Q: What does r2SCAN give for AuCu3Sn4 (Pmma) (-1% biaxial strain in the (001) plane)?
A: The D(E) averaged from about 0.4 eV below to about 0.4 eV above E_F is 0.320 states/eV per atom, the strain energy is 2.009 meV atom⁻¹ and the mean in-plane stress σ_∥ (positive = tensile) is -1.380 GPa.

Task: estimate the r2SCAN result for ordered Si0.5Ge0.5 (P-6m2) (+0.8% biaxial strain in the (0001) plane).
Answer: average volume per atom 21.6 A^3/atom